Simulation summary

1. In6PAs4Sb (space group Pm), neutral indium-on-arsenic antisite (site 4 of 4), pure-element reservoirs, 24-atom supercell: PET-MAD-S 1.6 (machine-learned potential) ΔE_f 2.2 eV
2. TaNbVN3 (space group P3m1), neutral vanadium-on-tantalum antisite, pure-element reservoirs, 24-atom supercell: SCAN (remark: doubtful: it includes the strain energy of another functional's geometry) ΔE_f -0.2 eV
3. spinel cadmium aluminum oxide, neutral cadmium vacancy, pure-element reservoirs, 28-atom supercell: SevenNet-0+D3(BJ) (machine-learned potential) ΔE_f 4.9 eV
4. ordered GaTe0.25Se0.25S0.5, neutral sulfur vacancy (site 1 of 2) in a sheet, pure-element reservoirs, 32-atom supercell: r2SCAN ΔE_f 3.6 eV